When P at an interstitial site in 4H-carborundum (4H structure, charge state +3, electron-phonon scattering not included, defect density 1e20 cm^-3) is calculated with r2SCAN + T-matrix and Boltzmann transport (remark: this method missed its lab check on dopants that give free carriers; the defect's scattering is probably a little low), the mean phonon-defect scattering rate from the force-constant change alone (2 THz) is 0.059 ns⁻¹, the mean phonon-defect scattering rate from the force-constant change alone (3 THz) is 0.34 ns⁻¹, the mean phonon-defect scattering rate from the force-constant change alone (4 THz) is 1.3 ns⁻¹, the mean phonon-defect scattering rate from the force-constant change alone (6 THz) is 11 ns⁻¹, the mean phonon-defect scattering rate from the force-constant change alone (8 THz) is 120 ns⁻¹ and the mean phonon-defect scattering rate from the force-constant change alone (12 THz) is 170 ns⁻¹.